Calculated properties

r2SCAN+rVV10 predicts that perovskite (BaTiO3)_8 containing 2 Ba-site Sr and 2 Ti-site Zr (one quasi-random cell, stress-free) (remark: not checked against measurements) has a total energy relative to the perovskite end members (0.75 BaTiO3 + 0.25 SrZrO3) of 6.7 meV per formula unit.